Computed values

At the DFT-PBEsol level, the Ba2SrAu6(10-10) surface in P6/mmm (21.4 Å film) shows a workfunction of 3.34 eV.
According to TM, the AlB2-type chromium diboride(10-11) surface in P6/mmm (5.8 Å film) (remark: doubtful) has a workfunction of 5.01 eV. As measured, CrB2 (P6/mmm) has a work function of 3.2 eV (298 K).
According to DFT-HSE06, the (001) surface of Pd2Zn3Al2 in C2/m (12.6 Å film) has a workfunction of 4.29 eV.
According to TM, Cl substituting for S (site 2 of 5) in a sheet of ZrSn4S10 (1 in 20) (remark: doubtful) has a workfunction of 5.41 eV.
At the GAM level, the (010) surface of Hf3NbCN2 in Imm2 (9.0 Å film) shows a workfunction of 3.08 eV.
At the DFT-PBEsol level, the (100) surface of Ba3AuAg3 in C2/m (11.2 Å film) shows a workfunction of 2.45 eV.
At the r2SCAN+D3(BJ)-ATM level, the TiCu2(100) surface in Cmcm (11.8 Å film) shows a workfunction of 4.87 eV.
At the DFT-r2SCAN level, the (11-20) surface of BaPt in P63/mmc (12.5 Å film) shows a workfunction of 2.50 eV.
At the DFT-r2SCAN level, the (110) surface of WCo2Al in P4/mmm (3.8 Å film) shows a workfunction of 4.63 eV.
According to DFT-PBEsol, the SrAg2GaSi(100) surface in I4mm (8.9 Å film) has a workfunction of 3.56 eV.
According to r2SCAN+rVV10, the VW2GeSi5(010) surface in Fmm2 (6.8 Å film) has a workfunction of 4.50 eV.
According to DFT-PBEsol, the Ru2CoAl2(001) surface in I4/mmm (14.0 Å film) has a workfunction of 3.29 eV.
At the r2SCAN+D4 level, the Sr2As(100) surface in I4/mmm (7.1 Å film) shows a workfunction of 2.55 eV.
At the DFT-HSE06 level, the LaZnGa3(001) surface in P2_1/m (17.1 Å film) shows a workfunction of 4.47 eV.
At the DFT-r2SCAN level, the Mg3Ir2PdIn3(10-10) surface in P-62m (19.9 Å film) shows a workfunction of 4.14 eV.
At the optB88-vdW level, the (110) surface of MgNb2Ir3 in P4/mmm (6.2 Å film) shows a workfunction of 4.73 eV.
According to DFT-PBEsol, the V5Co(010) surface in Cmmm (6.1 Å film) has a workfunction of 4.91 eV.
According to HSE12s, a (110)-cut slab of CaSc4Pd5 (about 9 Å thick (on the ordered crystal's own axes), with La for the outermost Ca) has a workfunction of 3.28 eV.
At the DFT-HSE06 level, the NbNi2Zn3(110) surface in P4/mmm (8.1 Å film) shows a workfunction of 4.39 eV.
According to optPBE-vdW, a (010)-cut slab of Au5Cu (about 8 Å thick ({11-20} on the underlying hexagonal axes), with Li for the outermost Au) has a workfunction of 3.15 eV.
At the DFT-HSE06 level, an isolated sheet of SnMoS3Se in C2/m (2 layers) shows a workfunction of 6.09 eV.
At the DFT-PBEsol level, a (11-20) film of KYbS2 (about 8 Å thick, with Na for the outermost K) shows a workfunction of 4.96 eV.
At the DFT-HSE06 level, the BaMgAu2Al2(11-20) surface in P-3m1 (6.7 Å film) shows a workfunction of 3.65 eV.
At the DFT (LDA) level, the (001) surface of Ti3Ni2Si4 in C2/m (20.4 Å film) shows a workfunction of 4.09 eV.